First-principles data

Within PBEsol, B substituting for Cu in La2Cu2O5 (Pbam) (1 in 8) is found to have a density of states within about 0.4 eV of the Fermi level of 0.177 states/eV per atom.